Within r2SCAN+D3(BJ)-ATM, a substitutional Ir impurity at the Zn site in stannite-type Cu₂ZnSiTe₄ (1 of 4 replaced) (remark: doubtful) is found to have a substitution energy E_sub of 2.1 eV.
Sb substituting for Ge in Sr2Rh5Ge4 [Fmmm] (1 in 12) was studied in vdW-DF3-opt1 (remark: doubtful: it includes the strain energy of another functional's geometry), where its substitution energy E_sub equals 0.4 eV.
Cd substituting for In (next to 4 S) in In6Se3S5 [R3m] (1 in 12) was studied in PBEsol, where its substitution energy E_sub equals -0.6 eV.
Within SCAN+rVV10, a substitutional As impurity at the N site in rock-salt hafnium(III) nitride (1 of 27 replaced) (remark: doubtful: it includes the strain energy of another functional's geometry) is found to have a substitution energy E_sub of 5.8 eV.
A substitutional Ni impurity at the Co site (11-fold site) in CuCo₂Sn₂ [P2/c, #13] (1 of 12 replaced) was studied in MACE-MPA-0 (machine-learned potential), where its substitution energy E_sub equals -0.3 eV.
Within r²SCAN, a substitutional Ga impurity at the Ge site (9-fold site) in Zr₅Ge₃ [Fmmm, #69] (1 of 12 replaced) is found to have a substitution energy E_sub of 0.7 eV.
A substitutional Sn impurity at the Pt site in Cu3Au-type Pt₃In (1 of 24 replaced) was studied in r²SCAN (remark: doubtful), where its substitution energy E_sub equals -0.5 eV.
A substitutional Se impurity at the O site (site 1 of 3) in Ruddlesden–Popper Sr₃Ti₂O₇ (1 of 28 replaced) was studied in HSE06, where its substitution energy E_sub equals 5.4 eV.